Simulation summary

crystal & space group & theory & softest optical mode frequency at q = 0 (negative if unstable) [cm^-1] \\
\hline
Hg$_5$MgSe$_5$Te & Pmm2, #25 & PET-OMAD-S (machine-learned potential) & 13.25 \\
Na$_2$Zn$_7$Al & P$\bar{4}$m2, #115 & SevenNet-0 (machine-learned potential) & 50.29 \\
Rb2Li2ZrSe4 & C222 & PET-MAD-S 1.6+D3(BJ) (machine-learned potential) & 36.61 \\
SrAu$_2$ & P6/mmm, #191 & GGA-PBEsol & 51.66 \\
La2GaO2 & I4/mmm & MACE-MPA-0 (machine-learned potential) & -47.58 \\
TiSi$_4$C$_4$Sn & Cm, #8 & PET-MAD-S 1.6 (machine-learned potential) & 123.4 \\
Mo2Ir3Co3 & P-6m2 & PET-OMat-S (machine-learned potential) & 106.8 \\
Rh2AgGe & Fm-3m & GGA-PBEsol & 152.4 \\
Y$_4$AuAl$_3$ & Pmm2, #25 & PET-OMat-S (machine-learned potential) & 47.10 \\
Hf$_6$AlGaN & P3m1, #156 & PET-OMat-S (machine-learned potential) & 62.46 \\
Ta$_2$Ir$_{12}$AlGa & I4/mmm, #139 & PET-OMat-S (machine-learned potential) & 85.78 \\
Al$_4$GaP$_3$As$_2$ & Cm, #8 & PET-MAD-S 1.6 (machine-learned potential) & 79.87 \\